Simulation summary

Formula & Symmetry & Theory & Remark & Enthalpy of mixing ΔH$_{mix}$ from the R$\bar{3}$m end members CaMgAu$_4$In$_2$ and CaMgAg$_4$In$_2$ [meV per atom] \\
\hline
In$_4$Au$_3$Ag$_5$Mg$_2$Ca$_2$ & Cm, No. 8 & mBEEF & doubtful: it includes the strain energy of another functional's geometry & -6.966 \\